| compound | symmetry | case | functional | remark | result |
|---|---|---|---|---|---|
| tetragonal La2Cu4P3 | I-4m2, No. 119 | in the unit cell of La2Pd4P3 | HISS+SOC | - | calculated band gap 0.00 eV |
| tetragonal CsHBr2 | I4/mcm, No. 140 | - | SG4 | without LO-TO splitting | highest zone-center phonon 1011 cm-1 |